We ran ωB97M-V/SMD//B3LYP-D4 on the second transition state for Sc–O bond cleavage by aqueous F⁻ in the Sc2O3 cluster model ScF2(H2O)-OSc(OH)2(H2O) (3 further explicit waters, etchant at 1 mol/L, a path on which the metal first binds the new group; at this point: 2 H transfers) and found that its Wiberg bond index of the Sc–O bond to the leaving group is 0.26, its IAO partial charge of the central Sc is 1.43 e and its IAO-derived partial atomic charge on the O being displaced is -0.77 e.
We ran harmonic transition-state theory on RPBE//rev-vdW-DF2 on the elementary step SiH2Cl2* → SiHCl2* + H* on the Si termination of NiSi2(111) at 8.7 nm⁻² Cl precoverage (cell cross-section 1.15 nm^2) (remark: the surface itself rearranges) and found that its log10 of the reactive sticking coefficient at 300 °C, neglecting site blocking by the layer is -30.1.